{"formula": "RbSbO2 (001)", "sg": "C2/c", "case": "4.7 Å slab", "xc": "HSE", "average nearest-neighbor distance [Å]": 2.120, "geometric slab thickness excluding atomic radii [Å]": 2.755, "minimum distance between any two atoms [Å]": 1.865}
{"formula": "indium tribromide", "sg": "C2/m", "case": "two-dimensional crystal, 2 ML", "xc": "HSE06+D3", "average nearest-neighbor distance [Å]": 2.689, "thickness between the outermost atoms [Å]": 9.708, "mean spacing of neighbouring layers [Å]": 6.606}
{"formula": "TaV2N (001)", "sg": "C2/m", "case": "8.4 Å slab", "xc": "GGA-PBEsol", "average nearest-neighbor distance [Å]": 1.956, "geometric slab thickness excluding atomic radii [Å]": 7.473, "minimum distance between any two atoms [Å]": 1.832}
{"formula": "TaCo3 (0001)", "sg": "P63/mmc", "case": "10.3 Å slab", "xc": "GGA-PBEsol", "average nearest-neighbor distance [Å]": 2.466, "geometric slab thickness excluding atomic radii [Å]": 8.214, "minimum distance between any two atoms [Å]": 2.420}
{"formula": "MoMn2Al", "case": "(110)-oriented film, ca. 8 Å thick, outermost aluminum exchanged for indium", "xc": "GGA-PBEsol", "average nearest-neighbor distance [Å]": 2.481, "thickness between the outermost atoms [Å]": 7.503, "distance from a substituted site to the nearest host atom in the film [Å]": 2.678}
{"formula": "KClF6 (11-20)", "sg": "R-3", "case": "11.2 Å slab", "xc": "r²SCAN", "average nearest-neighbor distance [Å]": 1.916, "geometric slab thickness excluding atomic radii [Å]": 10.29, "minimum distance between any two atoms [Å]": 1.740}
{"formula": "CaMgLa2 (110)", "sg": "P4mm", "case": "13.0 Å slab", "xc": "r²SCAN", "average nearest-neighbor distance [Å]": 3.420, "geometric slab thickness excluding atomic radii [Å]": 10.71, "minimum distance between any two atoms [Å]": 3.337}
{"formula": "Pb3Sn2Se4Te", "sg": "R3m", "case": "(11-20) surface, 6.5 Å film", "xc": "HSE", "average nearest-neighbor distance [Å]": 2.744, "geometric slab thickness excluding atomic radii [Å]": 4.599, "minimum distance between any two atoms [Å]": 2.512}
{"formula": "RhCo4Al5 (101)", "sg": "P4/mmm", "case": "11.2 Å slab", "xc": "r²SCAN", "average nearest-neighbor distance [Å]": 2.442, "geometric slab thickness excluding atomic radii [Å]": 10.66, "minimum distance between any two atoms [Å]": 2.377}
{"formula": "SrYSe2F (100)", "sg": "P4/nmm", "case": "6.1 Å slab", "xc": "GGA-PBEsol", "average nearest-neighbor distance [Å]": 2.563, "geometric slab thickness excluding atomic radii [Å]": 5.417, "minimum distance between any two atoms [Å]": 2.280}
{"formula": "Pt6Ni5P (001)", "sg": "Immm", "case": "5.7 Å slab", "xc": "r²SCAN", "average nearest-neighbor distance [Å]": 2.511, "geometric slab thickness excluding atomic radii [Å]": 4.483, "minimum distance between any two atoms [Å]": 2.436}
{"formula": "Mn3Cu4Ge2", "case": "(10-10)-oriented film, approximately 12 Å thick, indexed in the ordered unit cell, with Au on the outermost Cu sites", "xc": "GGA-PBEsol", "average nearest-neighbor distance [Å]": 2.470, "thickness between the outermost atoms [Å]": 10.22, "distance from a substituted site to the nearest host atom in the film [Å]": 2.550}